## (10-10) Al2Ru surface (#164), 14.8-Å-thick slab
DFT (r2SCAN) results
remark: doubtful: it includes the strain energy of another functional's geometry
E_surf: 1.73 J m⁻²